First-principles data

Cr substituting for Mn (8-fold site) in VMn2Se3 [Pm] (1 in 8) was studied in rVV10 (remark: doubtful: the moment doesn't fit the electron count, so bands are partly filled on this k-mesh), where its net spin magnetization integrated over the cell equals 0.557 μB and its maximum atom-resolved spin moment equals 3.171 μB. Within DFT (PBEsol), Ga₃ZnPu₂ [R3̄m] is found to have an electronic density of states near the Fermi level (within about 0.4 eV) of 1.632 states/eV per atom, a spin polarization near E_F of 74.17 %, a maximum atom-resolved spin moment of 5.180 μB and an energy relative to the composition-weighted average of PuZn₂ and PuGa₂ in their Fd3̄m forms of -26.92 meV/atom.